DFT results

With r²SCAN+rVV10, we obtain for Mo5 Ta3 in Imm2, no. 44 (pressure: 4 GPa) a density of electronic states g(E) within roughly 0.2 eV on either side of the Fermi level of 0.462 states/eV per atom.
With r²SCAN, we obtain for As1 C1 Cr4 Mn2 in P-3m1, no. 164 a density of electronic states g(E) within roughly 0.2 eV on either side of the Fermi level of 0.877 states/eV per atom, a Hill-averaged shear modulus G_H of 81.00 GPa, a polycrystalline Young's modulus (Hill) of 214.1 GPa, a C11 of 314.0 GPa, a C12 of 109.1 GPa and a C13 of 143.9 GPa.
Calculations on Cu1 Mg2 in P-3m1, no. 164 with rSCAN yield a density of electronic states g(E) within roughly 0.2 eV on either side of the Fermi level of 0.326 states/eV per atom.
Calculations on RuPt2Ni2Ga5 in P4mm (at 4 GPa) with LDA yield a density of electronic states g(E) within roughly 0.2 eV on either side of the Fermi level of 0.421 states/eV per atom.
With optB86b-vdW, we obtain for Ni1 Si3 Zr1 in Cmmm, no. 65 (pressure: 3 GPa) a density of electronic states g(E) within roughly 0.2 eV on either side of the Fermi level of 0.209 states/eV per atom.
With PBEsol, we obtain for Al4 Co2 Ir1 Pt1 in R-3m, no. 166 a density of electronic states g(E) within roughly 0.2 eV on either side of the Fermi level of 0.378 states/eV per atom, a spin polarisation in the vicinity of the Fermi level of 48.96 % and a largest local spin magnetic moment μ_spin of 0.661 Bohr magnetons.
Calculations on BaBi2 in C2/m with BLYP (remark: doubtful) yield a density of electronic states g(E) within roughly 0.2 eV on either side of the Fermi level of 0.442 states/eV per atom.
Calculations on Ta2Ru4CuNi in P4/mmm with PBEsol yield a density of electronic states g(E) within roughly 0.2 eV on either side of the Fermi level of 0.826 states/eV per atom.